Task: estimate the HSE result for SrMnSn intermetallic (P4/nmm) (at the lattice parameters of BaMnSn).
Answer: calculated energy band gap 0.26 eV

Q: What does r²SCAN give for AgAsO3 (R-3)?
A: The calculated energy band gap is 0.93 eV.

Task: estimate the HISS result for ClN3 (Cmc21) (pressurized to 2 GPa).
Answer: calculated energy band gap 4.37 eV

Q: What does HSE give for chalcopyrite AlGaN2?
A: The calculated energy band gap is 4.24 eV.

Q: What does HSE give for CaAuP (calcium gold phosphide) (P63/mmc)?
A: The calculated energy band gap is 0.00 eV.

Q: What does HISS give for Sn2S2SeTe (P1)?
A: The calculated energy band gap is 0.61 eV.

Q: What does HSE give for HgZn4Te5 (mercury zinc telluride) (R3m) (+3% uniaxial deformation along [1-100], cell otherwise fixed)?
A: The calculated energy band gap is 1.12 eV.

Q: What does HSE give for ScGaAlN3 (scandium gallium aluminum nitride) (Imm2) (ε_[010] = -0.75%, uniaxial)?
A: The calculated energy band gap is 2.96 eV.

Task: estimate the HSE result for BaPt3B2 (barium platinum boride) (P6/mmm) (at the lattice parameters of BaRh3B2).
Answer: calculated energy band gap 0.00 eV

Task: estimate the r²SCAN result for WCoRu intermetallic (Imm2).
Answer: calculated energy band gap 0.00 eV

Q: What does HSE give for CoIrSb2Te2 (P21)?
A: The calculated energy band gap is 0.96 eV.

Q: What does HSE give for AsCaMg2Sb (P3m1)?
A: The calculated energy band gap is 1.57 eV.

Q: What does PBE0 give for SnZnSe2 (tin zinc selenide) (P63mc)?
A: The calculated energy band gap is 1.32 eV.

Task: estimate the HSE result for ZrTiAs2 (P-3m1).
Answer: calculated energy band gap 0.00 eV

Task: estimate the HISS+SOC result for W2Mo2Si7Ge (I4mm) (at 4.5 GPa).
Answer: calculated energy band gap 0.00 eV

Task: estimate the HISS result for CdHOF (Pmn21).
Answer: calculated energy band gap 4.75 eV

Q: What does r2SCAN+SOC give for Al3AsInP3 (Pm)?
A: The calculated energy band gap is 1.72 eV.

Task: estimate the MGGAC result for SnZnS2 (tin zinc sulfide) (R3m) (biaxial ε∥ = -0.75%, (0001) plane).
Answer: calculated energy band gap 1.36 eV

Q: What does ωB97X give for 4H-SiC (P63mc) (+2.4% uniaxial strain along [11-20])?
A: The calculated energy band gap is 7.92 eV.
In experiments on unstrained SiC (4H, P63mc), the band gap is 3.2 eV (298 K).

Q: What does rev-vdW-DF2 give for rhombohedral AlBiO3 (R3c) (+4.5% [1-100]/[11-20] shear strain)?
A: The calculated energy band gap is 2.78 eV.

Task: estimate the HSE result for Co3V2O8 (cobalt vanadium oxide) (P-1).
Answer: calculated energy band gap 3.21 eV

Task: estimate the GGA-PBEsol result for TiRhPdAg (Pmmm) (on the lattice of ZrRhPdAg).
Answer: calculated energy band gap 0.00 eV

Q: What does HSE give for SrCuNiZn2 intermetallic (Cmcm) (at the lattice parameters of SrNiAuZn2)?
A: The calculated energy band gap is 0.00 eV.

Q: What does r2SCAN+SOC give for AsC2SbZr4 (P-6m2)?
A: The calculated energy band gap is 0.00 eV.

Q: What does HSE03 give for LaPtAs (I41md) (-1.5% biaxial strain in the (110) plane)?
A: The calculated energy band gap is 0.00 eV.

Q: What does PBE0 give for FrCdCl3 (Pm-3m)?
A: The calculated energy band gap is 3.76 eV.

Q: What does HSE give for TiSi2C3 (P3m1) (at 15 GPa)?
A: The calculated energy band gap is 2.02 eV.

Task: estimate the DD-PBE0 result for KSrBiI6 (potassium strontium bismuth iodide) (P312) (at the lattice parameters of KCaBiI6).
Answer: calculated energy band gap 4.39 eV

Q: What does HSE give for SrAg2Se2 (strontium silver selenide) (P-3m1) (at the lattice parameters of SrAg2S2)?
A: The calculated energy band gap is 1.62 eV.

Task: estimate the HSE06+D3(BJ) result for ClInO (Pmmn).
Answer: calculated energy band gap 4.08 eV

Q: What does GLLB-SC give for MgZnCd2Te4 (magnesium zinc cadmium telluride) (Cm) (biaxial ε∥ = -1.5%, (010) plane)?
A: The calculated energy band gap is 1.90 eV.

Q: What does HSE give for ZnO (zinc oxide) (biaxial ε∥ = -2.4%, (10-10) plane)?
A: The calculated energy band gap is 2.52 eV.
Measurements on unstrained ZnO (wurtzite, P63mc) find a band gap of 3.35 eV (300 K, direct).